Within rev-vdW-DF2, orthorhombic WAl intermetallic in Cmmm is found to have a density of states within about 0.2 eV of the Fermi level of 0.455 states/eV per atom.

Within LDA, C40 Si₂V in P6₄22 (-3% equibiaxial strain in (10-10)) is found to have a density of states within about 0.2 eV of the Fermi level of 0.529 states/eV per atom, an energy relative to the unstrained cell of 36.91 meV/atom and a mean in-plane stress, positive in tension of -17.07 GPa.

MgSnAs2 in R3m (-1.5% uniaxial strain along [0001]) was studied in SCAN (remark: doubtful), where its density of states within about 0.2 eV of the Fermi level equals 0.048 states/eV per atom.

hexagonal PtSi (platinum silicide) in P6₃mc was studied in SCAN, where its density of states within about 0.2 eV of the Fermi level equals 0.288 states/eV per atom and its mean Fermi velocity equals 10.13 10⁵ m/s.

Within r2SCAN, tetragonal VNbC₂ (vanadium niobium carbide) in P4/mmm is found to have a density of states within about 0.2 eV of the Fermi level of 0.509 states/eV per atom and a mean Fermi velocity of 5.160 10⁵ m/s.

Within r2SCAN, cubic Mn₆AlGaC₂ (manganese aluminum gallium carbide) in Fm-3m (magnetic ordering: ferromagnetic) is found to have a density of states within about 0.2 eV of the Fermi level of 0.637 states/eV per atom, a spin polarisation near the Fermi level of -17.06 % and a largest spin moment on one atom of 2.916 μB.

monoclinic ordered NiSi₀.₂₅Ge₀.₇₅ in Cm (under uniaxial strain of -2.4% in the [100] direction, other dimensions fixed) was studied in r2SCAN, where its density of states within about 0.2 eV of the Fermi level equals 0.341 states/eV per atom.

Within r2SCAN, body-centered cubic Ti is found to have a density of states within about 0.2 eV of the Fermi level of 2.219 states/eV per atom and a mean Fermi velocity of 3.019 10⁵ m/s.

Within PBEsol, orthorhombic VNbO₄ (vanadium niobium oxide) in Cmmm is found to have a density of states within about 0.2 eV of the Fermi level of 0.592 states/eV per atom, a spin polarisation near the Fermi level of 84.71 % and a largest spin moment on one atom of 1.290 μB.

cubic YAu₂Cd intermetallic in Fm-3m was studied in WC, where its density of states within about 0.2 eV of the Fermi level equals 0.531 states/eV per atom and its mean Fermi velocity equals 7.307 10⁵ m/s.

Within rSCAN, gray tin (Sn) is found to have a density of states within about 0.2 eV of the Fermi level of 0.025 states/eV per atom.

Fe2PtNi in Pmmm (+1.6% biaxial strain in the (010) plane) was studied in LAK, where its density of states within about 0.2 eV of the Fermi level equals 0.582 states/eV per atom, its mean Fermi velocity equals 4.459 10⁵ m/s, its spin polarisation near the Fermi level equals -60.77 % and its largest spin moment on one atom equals 3.146 μB.

rhombohedral ordered Sn₀.₁₂₅Ge₀.₈₇₅ in R3m (-1.5% equibiaxial strain in (0001)) was studied in GFN1-xTB (tight binding), where its density of states within about 0.2 eV of the Fermi level equals 0.070 states/eV per atom, its energy relative to the unstrained cell equals 4.406 meV/atom and its mean in-plane stress, positive in tension equals -1.785 GPa.

Cr3GaO in Pm-3m was studied in r2SCAN, where its density of states within about 0.2 eV of the Fermi level equals 0.771 states/eV per atom.

tetragonal CHf₂Se₂ in I4/mmm (in the unit cell of Hf₂CS₂) was studied in r2SCAN+D3(BJ) (remark: doubtful), where its density of states within about 0.2 eV of the Fermi level equals 0.088 states/eV per atom.

tetragonal YCoGe₅ (yttrium cobalt germanide) in P4/mmm was studied in PBE, where its density of states within about 0.2 eV of the Fermi level equals 0.591 states/eV per atom.

Within r2SCAN, hexagonal WP (tungsten phosphide) in P-6m2 is found to have a density of states within about 0.2 eV of the Fermi level of 0.360 states/eV per atom, a mean Fermi velocity of 7.053 10⁵ m/s, a Drude plasma energy (mean over directions) of 6.000 eV, a Drude plasma energy (in the basal plane) of 5.619 eV, a Drude plasma energy (along c) of 6.698 eV and a resistivity times mean free path, ρλ (mean over directions) of 10.60 10⁻¹⁶ Ω m².

Within PBEsol, trigonal PdFe₂ intermetallic in P-3m1 is found to have a density of states within about 0.2 eV of the Fermi level of 1.085 states/eV per atom, a mean Fermi velocity of 2.697 10⁵ m/s, a spin polarisation near the Fermi level of -72.70 % and a largest spin moment on one atom of 2.723 μB.

monoclinic BN₂Sc in C2/m (-2.4% equibiaxial strain in (001)) was studied in PBE, where its density of states within about 0.2 eV of the Fermi level equals 0.151 states/eV per atom, its energy relative to the unstrained cell equals 18.23 meV/atom and its mean in-plane stress, positive in tension equals -12.57 GPa.

Within PBE, trigonal HfCrN₂ (hafnium chromium nitride) in P3m1 (in the unit cell of HfWN₂) is found to have a density of states within about 0.2 eV of the Fermi level of 0.719 states/eV per atom, a mean Fermi velocity of 2.575 10⁵ m/s, a spin polarisation near the Fermi level of -31.19 % and a largest spin moment on one atom of 2.171 μB.

Within AM05, trigonal AuCrTe₂ (gold chromium telluride) in P-3m1 is found to have a density of states within about 0.2 eV of the Fermi level of 0.358 states/eV per atom, a mean Fermi velocity of 5.304 10⁵ m/s, a spin polarisation near the Fermi level of 30.49 % and a largest spin moment on one atom of 3.405 μB.

trigonal TiVS₄ (titanium vanadium sulfide) in P-3m1 (in the unit cell of TiSnS₄) was studied in PBE+D3(BJ) (remark: doubtful), where its density of states within about 0.2 eV of the Fermi level equals 0.399 states/eV per atom and its spin polarisation near the Fermi level equals 80.14 %.

Within LDA, trigonal MoS₂Se₂Ti in P3m1 (+3% equibiaxial strain in (0001)) (remark: doubtful) is found to have a density of states within about 0.2 eV of the Fermi level of 0.269 states/eV per atom.

monoclinic PtNiRu₂ intermetallic in C2/m (in the unit cell of PtNiCu₂) was studied in WC, where its density of states within about 0.2 eV of the Fermi level equals 1.238 states/eV per atom and its mean Fermi velocity equals 3.442 10⁵ m/s.